When Si on Al's site next to a vacancy of Al in α-Al2O3 in R-3c (charge 0, spin 1, about C1 symmetry, nucleus: O with 3 Al at 1.77 to 1.85 Å, 3.11 Å from the atom with the most spin) is calculated with DD-PBE0 on HSE06 geometries, the isotropic ¹⁷O hyperfine coupling a is -4.66 MHz, the axial ¹⁷O hyperfine coupling b (A∥ = a + 2b) is -3.00 MHz and the net spin on the atom (in its Voronoi cell) is 0.034 electrons.
When Sn on Si's site next to a vacancy of O in α-quartz SiO2 in P3221 (charge -1, spin 1/2, about C1 symmetry, nucleus: O with 2 Si at 1.60 to 1.64 Å, 3.5 Å from the atom with the most spin) is calculated with DFT-HSE06, the isotropic ¹⁷O hyperfine coupling a is -32.4 MHz, the axial ¹⁷O hyperfine coupling b (A∥ = a + 2b) is -2.16 MHz, the quadrupole coupling eQVzz/h of ¹⁷O is -5.42 MHz, the field-gradient asymmetry η is 0.13, the net spin on the atom (in its Voronoi cell) is 0.014 electrons and the net s spin on the atom (in its PAW sphere) is 0.003 electrons.
When a complex of an O vacancy and a N-on-O substitution ($\mathrm{V_{O}}$–$\mathrm{N_{O}}$) in monoclinic gallium(III) oxide (charge 0, spin 1/2, on the O site with 3 Ga at a mean 1.91 Å and the O site with 4 Ga at a mean 2.01 Å, about Cs symmetry, nucleus: O with 3 Ga at 1.84 to 1.95 Å, 1.85 Å from the atom with the most spin, mean of 2 alike) is calculated with PBEsol on HSE06 geometries (remark: this charge is never the stable one), the isotropic ¹⁷O hyperfine coupling a is -47.4 MHz, the axial ¹⁷O hyperfine coupling b (A∥ = a + 2b) is -9.13 MHz, the quadrupole coupling eQVzz/h of ¹⁷O is 6.61 MHz and the net spin on the atom (in its Voronoi cell) is 0.060 electrons.
We ran r2SCAN on HSE06 geometries on a C-on-O substitution ($\mathrm{C_{O}}$) in HZO in Pc (polar orthorhombic phase, Hf and Zr in alternate (001) planes, charge +1, spin 1/2, on the O site with 2 Hf and 2 Zr at a mean 2.19 Å, about C1 symmetry, nucleus: O with 2 Hf at 2.13 to 2.23 Å and 2 Zr at 2.15 to 2.24 Å, 2.79 Å from the atom with the most spin) (remark: this charge is never the stable one; in a test radical the isotropic part was over 25% off the all-electron value) and found that its isotropic ¹⁷O hyperfine coupling a is -9.17 MHz and its axial ¹⁷O hyperfine coupling b (A∥ = a + 2b) is -3.11 MHz.
When N on O's site next to N on O's site in monoclinic HfO2 in P21/c (charge +1, spin 1/2, on the O site with 3 Hf at a mean 2.08 Å and the O site with 3 Hf at a mean 2.08 Å, about C1 symmetry, nucleus: O with 3 Hf at 2.05 to 2.11 Å, 2.72 Å from the atom with the most spin) is calculated with PBEsol on HSE06 geometries, the isotropic ¹⁷O hyperfine coupling a is -5.90 MHz, the axial ¹⁷O hyperfine coupling b (A∥ = a + 2b) is -3.89 MHz, the quadrupole coupling eQVzz/h of ¹⁷O is -0.67 MHz and the net spin on the atom (in its Voronoi cell) is 0.024 electrons.
We ran DFT-HSE06 on a Zn vacancy ($\mathrm{V_{Zn}}$) in IGZO in P2/m (Ga and Zn ordered in rows, charge +1, spin 1/2, about C1 symmetry, nucleus: O with 1 O at 1.32 Å and 1 In at 2.37 Å, part of the defect and with the most spin) (remark: the state is in doubt) and found that its isotropic ¹⁷O hyperfine coupling a is -54.9 MHz, its axial ¹⁷O hyperfine coupling b (A∥ = a + 2b) is -99.4 MHz, its quadrupole coupling eQVzz/h of ¹⁷O is 18.2 MHz, its field-gradient asymmetry η is 0.62, its net spin on the atom (in its Voronoi cell) is 0.579 electrons and its net s spin on the atom (in its PAW sphere) is 0.011 electrons.
We ran r2SCAN on HSE06 geometries on a N-on-O substitution ($\mathrm{N_{O}}$) in magnesium oxide in Fm$\bar{3}$m (charge 0, spin 1/2, about D3d symmetry, nucleus: O with 6 Mg at 2.10 to 2.12 Å, 2.96 Å from the atom with the most spin, mean of 6 alike) (remark: in a test radical the isotropic part was over 25% off the all-electron value) and found that its isotropic ¹⁷O hyperfine coupling a is -7.56 MHz and its axial ¹⁷O hyperfine coupling b (A∥ = a + 2b) is -5.18 MHz.
When interstitial F next to interstitial H in bixbyite In2O3 in Ia-3 (charge +1, spin 1/2, about C1 symmetry, nucleus: O with 4 In at 2.09 to 2.40 Å, 2.45 Å from the atom with the most spin) is calculated with DFT-HSE06 (remark: the defect's images may have set the spin's place), the isotropic ¹⁷O hyperfine coupling a is -29.0 MHz, the axial ¹⁷O hyperfine coupling b (A∥ = a + 2b) is -67.4 MHz, the quadrupole coupling eQVzz/h of ¹⁷O is -7.10 MHz, the field-gradient asymmetry η is 0.24, the net spin on the atom (in its Voronoi cell) is 0.415 electrons and the net s spin on the atom (in its PAW sphere) is 0.007 electrons.